DFT results

Compound; Symmetry; Theory; Shear modulus G [GPa]; Young's modulus E [GPa]
Al₃Sc₄Zn; R3̄m, no. 166; r2SCAN; 48; 121
BiSbSe₂Te₂; Cm, no. 8; r2SCAN+rVV10; 12; 32